Calculated properties

RPBE//rev-vdW-DF2 gives Pt(CH₃)(a) → Pt(a) + CH₃(a) on the (111) face of platinum (remark: this method puts whole depositions too far uphill) a reaction energy (each species adsorbed separately) of 0.38 eV.
r2SCAN+rVV10//rev-vdW-DF2 predicts that the reaction SiBr2Cl2* → SiBr2Cl* + Cl* on Si-terminated HfSi(210) (axes b < c < a) (remark: not checked against measurements) has a reaction energy (each species adsorbed separately) of -2.28 eV.
r2SCAN+rVV10 predicts that the ligand transfer F* + SiCl4 → Cl* + SiFCl3, which hands Cl to a top Zr atom (originally bonded to 6 F; already with 2 Cl in place of as many F) on β-ZrF4(100) (1.54 nm² cell) (remark: not checked against measurements; other bonds change too) has a reaction energy (from the separated reactants to the separated products) of -0.25 eV.
HSE06-D3(BJ)//r2SCAN+rVV10 predicts that the etch step (*Ge)GeH2(OH) → *GeH + GeH(OH)(g) (GeH(OH) leaving) on Ge(111) with a monolayer of H (one on each outermost Ge atom) (in-plane cell area of 1.25 nm²) (remark: r2SCAN+rVV10 missed its lab check on desorption) has a reaction energy (to the separated products) of 1.75 eV.